Simulation summary

Formula & Case & Method & Remark & Result \\
\hline
hydroxylated m-HfO$_2$($\bar{1}$11) with terminal and bridging OH coverages of 2.3 and 2.3 nm⁻² & N atom (in C10H24MoN3; bonded to 2 C and Mo, and to Hf of the surface) of the adsorbed product of the step O-H* + Mo(NtBu)2(NMe2)2 → O-Mo(NtBu)2(NMe2)* + HNMe2, 0.76 nm⁻² coverage & r2SCAN+rVV10 & the product may have lower forms & smallest bonded N–C distance 1.47 Å; largest bond length d(N–C) 1.48 Å; N–Mo bond length 2.09 Å; distance from adsorbate N to the bonded surface Hf atom 2.48 Å; vertical distance above the highest heavy atom of the adsorbate-free surface 0.7 Å \\
non-crystalline SiO$_2$ carrying 4.1 OH per nm² of surface & N atom (in a molecule with no bond to the surface; bonded to 2 C; accepting an H bond from O) of intact adsorbed 1,2,4-triazole, 0.69 nm⁻² coverage & r2SCAN+rVV10 & one small patch, and a learned potential made the glass; the surface is metastable, as it has a lower form & smallest bonded N–C distance 1.33 Å; largest bond length d(N–C) 1.36 Å; H-bond distance as acceptor, measured to the H on the donor O 1.81 Å; vertical distance above the highest heavy atom of the adsorbate-free surface -0.3 Å \\
p(2×1)-O/Mo(110) (0.5 ML, threefold hollow) & N atom (in C8H24N4Ta; bonded to 2 C and Ta; one of 3 alike) of reacted Ta(NMe2)5 (split into C8H24N4Ta (on Mo and O) and C2H6N (on Mo)), 0.89 nm⁻² coverage & r2SCAN+rVV10 & other products may be lower & smallest bonded N–C distance 1.45 Å; largest bond length d(N–C) 1.46 Å; N–Ta bond length 2.01 Å; vertical distance above the highest heavy atom of the adsorbate-free surface 2.5 Å \\